DFT results

We ran HSE06 on PtSe2Te4Ti2 [P-6m2] (on the lattice of PtMo2Se2Te4) and found that its computed bandgap is 0.00 eV.
We ran PBEsol on Fe5Ga2Si [I4/mmm] (-1.5% biaxial strain in the (001) plane) and found that its E(ε) − E(0) is 5.548 meV/atom and its avg. in-plane stress (+ = tension) is -5.265 GPa.